DFT results

- wurtzite AlN (P63mc), Ti on Al's site next to interstitial H, charge +1, spin 1/2, about Cs symmetry, nucleus: Al with 4 N at 1.86 to 1.98 Å and 1 H at 2.08 Å, 3.07 Å from the atom with the most spin: r2SCAN on HSE06 geometries (remark: this charge is never the stable one; the isotropic part lacks core polarization) ²⁷Al Fermi contact coupling A_iso 8.16 MHz, b(²⁷Al) = (A_∥ − A_iso)/2 0.41 MHz
- alpha-Al₂O₃, iridium at an interstitial site, charge -2, spin 1/2, about C1 symmetry, nucleus: Al with 4 O at 1.78 to 1.92 Å and 1 Ir at 2.21 Å, 2.21 Å from the atom with the most spin: DD-PBE0 on HSE06 geometries (remark: a lower, rearranged state exists; the isotropic part lacks core polarization) ²⁷Al Fermi contact coupling A_iso -17.3 MHz, b(²⁷Al) = (A_∥ − A_iso)/2 0.71 MHz